| Compound | Theory | Remark | Thermochemical threshold Eth(0 K) [eV] |
|---|---|---|---|
| fragmentation of an isolated Ge(SiH3)2 molecule into Ge(SiH3)⁻ and SiH3 upon electron attachment | CCSD(T)//ωB97X-D3(BJ) | not checked against measurements | 0.82 |